When C (C2/m) (-1% axial strain in the [100] direction) is calculated with mBJ, the CBM effective mass is 0.45 m₀. Experiment gives unstrained C (diamond, Fd-3m) an electron mass of 0.386 m_e (single crystal, conductivity, time-resolved cyclotron resonance). When Ba2Lu2O5 (Ima2) is calculated with DFT (PBEsol), the CBM effective mass is 0.47 m₀. We ran DFT-LDA on C11H7N (P21) and found that its CBM effective mass is 3.01 m₀. We ran rVV10 on C6H18BGaO (P2_1/c) and found that its CBM effective mass is 0.88 m₀. We ran SCAN on ordered SrSe0.5Te0.5 (P4/nmm) and found that its CBM effective mass is 0.24 m₀. When ordered Ba0.5Ca0.5HfO3 (Amm2) is calculated with mBJ, the CBM effective mass is 0.83 m₀. When Ba2HfS4 (Pbam) is calculated with mBEEF, the CBM effective mass is 0.61 m₀. We ran r2SCAN meta-GGA on FrCsAu6Se4 (C2/m) (remark: doubtful) and found that its CBM effective mass is 0.35 m₀. We ran r2SCAN meta-GGA on Cs4Cu2PBi (Amm2) (remark: doubtful) and found that its CBM effective mass is 0.32 m₀. We ran r2SCAN meta-GGA on Be3Zn3Se4Te2 (P3m1) and found that its CBM effective mass is 0.20 m₀. We ran DFT-LDA on SnSc2Se2Te2 (C2) (C2 site ordering) and found that its CBM effective mass is 0.45 m₀. When SrMg3PbN4 (Cm) (-1.5% uniaxial strain along [001]) is calculated with DFT (PBEsol), the CBM effective mass is 0.10 m₀. When Kr (Fm-3m) is calculated with DFT-LDA, the CBM effective mass is 0.52 m₀. Measurements on Kr (solid, Fm-3m) find an electron mass of 0.5 m_e (from Wannier series of methyl iodide impurity, impurity absorption spectra). We ran DFT (PBEsol) on cotunnite HfO2 (Pnma) (ε_biax = +1.5% in the (001) plane) and found that its CBM effective mass is 0.82 m₀. When GaAlBSb3 (Cm) is calculated with r2SCAN meta-GGA (remark: doubtful: the gap is so narrow that the bands may be inverted), the CBM effective mass is 0.21 m₀. We ran r²SCAN+D3(BJ) on ordered W0.75Mo0.25S2 (Imm2) (biaxially strained by -3% in the (010) plane, cell otherwise fixed) (remark: doubtful) and found that its CBM effective mass is 0.48 m₀. When HCl (Pnma) (at 6 GPa) is calculated with HSE06+D3, the CBM effective mass is 0.56 m₀. We ran mBJ on CsAgCdSe2 (I-4m2) and found that its CBM effective mass is 0.28 m₀. We ran optB86b-vdW on SnTiF6 (Fm-3m) (remark: doubtful) and found that its CBM effective mass is 4.87 m₀. When Sr4ZnO5 (I4) is calculated with r2SCAN meta-GGA, the CBM effective mass is 0.39 m₀. We ran HSE06 hybrid DFT on Mg5BeSSe5 (R3) and found that its CBM effective mass is 0.21 m₀. We ran rVV10 on C4H10Se (P2_1) (at 3 GPa) and found that its CBM effective mass is 1.03 m₀. When YSCl (Pmmn) is calculated with r²SCAN+D3(BJ) (remark: doubtful), the CBM effective mass is 0.74 m₀. When Pb2AgCuS2F2 (P-4m2) is calculated with DFT (PBEsol), the CBM effective mass is 0.79 m₀.